First-principles data

Compound; Symmetry; Case; Theory; Remark; Result
MgCuP7; P213; -; r2SCAN meta-GGA; -; energy of formation -0.20 eV per atom
TaCu3O4; I23, no. 197; -; r2SCAN+U; -; volume 13.4 Å³ per atom
lutetium borate (LuBO3); P63/m, no. 176; (10-12) surface; r2SCAN meta-GGA; -; ionization potential 5.57 eV
Pt16Sn16S15; R3; -; r2SCAN meta-GGA; -; lattice thermal conductivity in its best direction at 300 K by the Boltzmann equation in r2SCAN 6.38 W/(m K)
Cs2Hf3O8; Immm, no. 71; -; r2SCAN0; -; "calculated least direct gap 3.12 eV; density 5.63 g/cm³; energy above competing phases 105 meV/atom"
delafossite copper scandium oxide; R-3m, no. 166; -; r2SCAN meta-GGA; -; "electronic permittivity behind the polarons 5.50; static permittivity behind the polarons 12.6"
AlZn2Rh3; P-3m1, no. 164; -; r2SCAN meta-GGA; -; energy of formation -0.72 eV per atom
Ge8Se7S; P-1; -; a fit to the RPA's screening (on r2SCAN's bands); -; inverse range of the screening 1.22 Å⁻¹
Sc2WC3; Immm; -; r2SCAN meta-GGA; -; bulk modulus 235 GPa
BPH4; Amm2; -; HSE06 hybrid DFT; -; calculated least direct gap 6.00 eV
PdFeNaO4; P2/m, no. 10; temperature: 300; Boltzmann equation in r2SCAN+U; without scattering by spins; "mean lattice thermal conductivity at 300 K by the Boltzmann equation in r2SCAN+U 11.45 W/(m K); lattice thermal conductivity in r2SCAN+U at 300 K in the worst direction 2.65 W/(m K); ratio of the lattice thermal conductivity in r2SCAN+U at 300 K in the best direction to that in the worst 7.5"
Mn2GaAlSi2; P4mm; -; HSEsol; -; net moment 0.00 μB per atom
YFe3RhAs12; P21/m; -; r2SCAN meta-GGA; -; bulk modulus 129 GPa
RbSrAsO3; P213; temperature: 300, mass of: Rb, mass: 132.9; Boltzmann equation in r2SCAN, with Rb's mass set to 132.9; -; "share of the lattice thermal conductivity that is tunnelling between modes at 300 K by the Boltzmann equation in r2SCAN, with one element's mass changed 28.61 %; share of the heat-carrying phonons' scattering that is by four-phonon collisions at 300 K by the Boltzmann equation in r2SCAN, with one element's mass changed 17.0 %; free path beyond which half of the heat is carried at 300 K by the Boltzmann equation in r2SCAN, with one element's mass changed 20.5 nm; lattice thermal conductivity along a at 300 K by the Boltzmann equation in r2SCAN, with one element's mass changed 0.69 W/(m K); lattice thermal conductivity along b at 300 K by the Boltzmann equation in r2SCAN, with one element's mass changed 0.69 W/(m K); lattice thermal conductivity along c at 300 K by the Boltzmann equation in r2SCAN, with one element's mass changed 0.69 W/(m K)"
ordered WTe0.5Se1.5; P3m1, no. 156; -; r2SCAN meta-GGA; -; electronic permittivity by r2SCAN 12.59
NbAlMg2O6; R3, no. 146; -; r2SCAN meta-GGA; -; volume 10.2 Å³ per atom